{"formula": "MgBe2N2", "sg": "P-3m1", "case": "(10-11) surface, 11.4 Å film", "xc": "HISS", "remark": "doubtful: it includes the strain energy of another functional's geometry", "surface energy per unit area [J m-2]": 1.2}
{"formula": "BaScAuSe3", "sg": "P21/m", "case": "(010) surface, 6.1 Å film", "xc": "HSE06", "surface energy per unit area [J m-2]": 0.6}
{"formula": "(110) Ba3Pd2Ge4 surface", "sg": "C2/m", "case": "film 7.9 angstroms in thickness", "xc": "r2SCAN", "surface energy per unit area [J m-2]": 0.8}
{"formula": "IrGe2", "sg": "Fm-3m", "case": "(110) surface, 8.4 Å film", "xc": "r2SCAN", "surface energy per unit area [J m-2]": 1.1}
{"formula": "(010) Ca2MgWN4 surface", "sg": "Pmn21", "case": "film 12.8 angstroms in thickness", "xc": "optB86b-vdW", "remark": "doubtful: it includes the strain energy of another functional's geometry", "surface energy per unit area [J m-2]": 1.1}
{"formula": "(10-10) Au5CuSn6 surface", "sg": "P-31m", "case": "film 19.3 angstroms in thickness", "xc": "r2SCAN+SOC", "remark": "doubtful: it includes the strain energy of another functional's geometry", "surface energy per unit area [J m-2]": 0.7}
{"formula": "(10-10) La3Pd2CuIn3 surface", "sg": "P-62m", "case": "film 19.7 angstroms in thickness", "xc": "r2SCAN+SOC", "remark": "doubtful: it includes the strain energy of another functional's geometry", "surface energy per unit area [J m-2]": 1.1}
{"formula": "(11-20) CaHgO2 surface", "sg": "P63/mmc", "case": "film 7.1 angstroms in thickness", "xc": "MACE-MPA-0 (machine-learned potential)", "surface energy per unit area [J m-2]": 0.6}
{"formula": "(010) Li2TaO3 surface", "sg": "C2/m", "case": "film 4.4 angstroms in thickness", "xc": "WC", "remark": "doubtful: it includes the strain energy of another functional's geometry", "surface energy per unit area [J m-2]": 2.0}
{"formula": "VGeSb", "sg": "P4/nmm", "case": "(100) surface, 3.6 Å film", "xc": "PET-OMat-S (machine-learned potential)", "surface energy per unit area [J m-2]": 1.1}
{"formula": "(101) MoPt5Cu4 surface", "sg": "P4/mmm", "case": "film 10.9 angstroms in thickness", "xc": "optPBE-vdW", "remark": "doubtful: it includes the strain energy of another functional's geometry", "surface energy per unit area [J m-2]": 2.0}
{"formula": "(100) Ni3CuAl2 surface", "sg": "Cmmm", "case": "film 3.5 angstroms in thickness", "xc": "r2SCAN", "surface energy per unit area [J m-2]": 2.2}